Simulation summary

When tetragonal Pt7 V1 (I4/mmm) is calculated with PBEsol+SOC, the density of states within about 0.2 eV of the Fermi level is 1.196 states/eV per atom, the largest spin moment on one atom is 0.661 μB and the largest orbital moment on one atom, in size is 0.042 μB.
We ran DFT (LDA) on tetragonal Au2 Ir1 Mg3 (P4/mmm) and found that its density of states within about 0.2 eV of the Fermi level is 0.296 states/eV per atom.